First-principles data

Task: estimate the r2SCAN+rVV10 result for LiSbSr [P6<sub>3</sub>/mmc].
Answer: formation energy -1.13 eV atom⁻¹

Q: What does HSE06 give for Ba<sub>2</sub>F<sub>6</sub>Mn [I4/mmm]?
A: The formation energy is -3.62 eV atom⁻¹.

Task: estimate the r2SCAN result for Cu<sub>6</sub>NaRbS<sub>4</sub> [P-1].
Answer: formation energy -0.54 eV atom⁻¹

Task: estimate the HSEsol result for AcCuMgS<sub>3</sub> [Cmcm].
Answer: formation energy -1.51 eV atom⁻¹

Task: estimate the r2SCAN+U result for Ba3Ni2NbO9 [Cm].
Answer: formation energy -2.43 eV atom⁻¹

Q: What does PBEsol give for NaLuW<sub>2</sub>O<sub>8</sub> (sodium lutetium tungstate) [C2/c]?
A: The formation energy is -2.55 eV atom⁻¹.

Q: What does r2SCAN give for hexagonal MnPtGa [P63/mmc]?
A: The formation energy is -0.66 eV atom⁻¹.

Task: estimate the r2SCAN+rVV10 result for K2CuP [Cmcm].
Answer: formation energy -0.43 eV atom⁻¹

Q: What does PBE give for Tc2FeSb [Fm-3m]?
A: The formation energy is 0.15 eV atom⁻¹.

Q: What does r2SCAN give for CoI<sub>4</sub>Rb<sub>2</sub> [P2<sub>1</sub>/m]?
A: The formation energy is -1.14 eV atom⁻¹.

Experimentally, BeF2 (quartz type, P3121) has a formation enthalpy of -1026.8 kJ/mol (298 K).
Task: estimate the r2SCAN result for β-quartz-type beryllium fluoride.
Answer: formation energy -3.49 eV atom⁻¹

Q: What does r2SCAN+rVV10 give for HfRb<sub>2</sub>S<sub>3</sub> [C2/m]?
A: The formation energy is -1.63 eV atom⁻¹.

Task: estimate the r2SCAN+U result for Ba2CoTaO6 [C2/m].
Answer: formation energy -2.82 eV atom⁻¹

In experiments on VBr3 (R-3), the formation enthalpy is -433.5 kJ/mol, or -1.123 eV/atom (298 K).
Task: estimate the r2SCAN+U+rVV10 result for VBr3 [Fddd].
Answer: formation energy -1.05 eV atom⁻¹

Task: estimate the HSEsol result for Rb2Pt3Se4 [Fmmm].
Answer: formation energy -0.84 eV atom⁻¹

Task: estimate the r2SCAN result for ScPtIn [P-62m] (no spin).
Answer: formation energy -1.03 eV atom⁻¹

Task: estimate the r2SCANh result for KNO [C2/m].
Answer: formation energy -0.84 eV atom⁻¹

Task: estimate the r2SCAN+rVV10 result for Al<sub>2</sub>Ge<sub>2</sub>O<sub>7</sub> [P-31m].
Answer: formation energy -2.46 eV atom⁻¹

Q: What does HSE06 give for Ba<sub>2</sub>O<sub>6</sub>SrTe [Fm-3m]?
A: The formation energy is -2.36 eV atom⁻¹.

Q: What does r2SCAN give for CrNiO<sub>5</sub>P [C2/c]?
A: The formation energy is -2.15 eV atom⁻¹.

Task: estimate the PBE result for CCr<sub>2</sub>PrSi<sub>2</sub> [P4/mmm].
Answer: formation energy -0.41 eV atom⁻¹

Task: estimate the r2SCAN result for BiSc2ZrO4 [P4/mmm].
Answer: formation energy -3.11 eV atom⁻¹

Task: estimate the r2SCAN result for Be<sub>5</sub>N<sub>4</sub>Zn [R3m].
Answer: formation energy -0.96 eV atom⁻¹

Task: estimate the r2SCAN+rVV10 result for CoK<sub>2</sub>O<sub>2</sub> [I4/mmm].
Answer: formation energy -1.35 eV atom⁻¹